compound	space group	system	functional	remark	result
VCrMo2N4	P-3m1	(11-20) surface, 5.6 Å film	DFT (PBE)	doubtful	surface energy 2.1 J/m2
PdCo(10$\bar{1}$0) surface	R$\bar{3}$m	d$_{slab}$ = 4.6 Å	DFT (PBEsol)	-	mean distance to the nearest neighbour 2.417 Å; distance between the film's outermost nuclei 3.465 Å; shortest distance between two atoms 2.330 Å
diamond-cubic Ge	Fd-3m	(110) surface, 10.1 Å film, hydrogen-capped	DFT-LDA	-	electron affinity 3.8 eV
ordered InGa$_{0.5}$Al$_{0.5}$O$_{3}$	P$\bar{6}$m2	neutral gallium self-interstitial, 30-atom host supercell	mBJ	doubtful	calculated widest gap near the Fermi level 1.979 eV
β-AlCo(110) surface	-	d$_{slab}$ = 6.0 Å	revPBE	doubtful: it includes the strain energy of another functional's geometry	surface energy 2.0 J/m2
rock-salt HfN(001) surface	Fm$\bar{3}$m	d$_{slab}$ = 6.7 Å	BLYP	-	density of states within about 0.2 eV of the Fermi level 0.306 states/eV per atom
InAlO3	R3m	-	PBE+D3	-	calculated band gap 2.3 eV
TiSiC$_{2}$	R3m	neutral titanium self-interstitial, 28-atom supercell, referenced to the pure elements	PET-MAD-S 1.6 (machine-learned potential)	-	defect formation energy 2.0 eV
Zr2Rh	I4/mcm	(101) surface, 10.5 Å film	r2SCAN meta-GGA	-	density of states within about 0.2 eV of the Fermi level 1.207 states/eV per atom
CsCl-type RuSi(110) surface	-	d$_{slab}$ = 8.3 Å	PW91	-	density of states within about 0.2 eV of the Fermi level 0.423 states/eV per atom
HfZrTiSe6	P312	-	PBE+D3(BJ)	-	energy of formation -1.3 eV/atom
Al$_{5}$Co	-	film, in (001) orientation,, t$_{film}$ ≈ 13 Å, surface ∥ parent {111}_cubic, outermost Al → Ga	DFT (PBEsol)	-	mean distance to the nearest neighbour 2.539 Å; height between the outermost atoms 11.66 Å; distance from a replaced site to the nearest atom of the rest of the film 2.838 Å